crystal; space group; system; theory; remark; result
tetragonal barium bismuth niobium oxide (Ba₂BiNbO₆); P4/mmm; at 3 GPa; DFT-PBE; -; ΔV/V -2.406 %
orthorhombic PtHgPb intermetallic; Imma; -; DFT-PBE; -; electronic DOS in a window of about ±0.2 eV centered on the Fermi energy 0.412 states/eV per atom
trigonal vanadium tin telluride (VSnTe₄); P3m1; -; DFT (LDA); -; magnetic moment per atom 0.2 μB per atom
orthorhombic zirconium dioxide; Pca2₁; -1% biaxial strain in the (001) plane; r2SCAN+rVV10; doubtful; conduction-band effective mass 1.24 m_e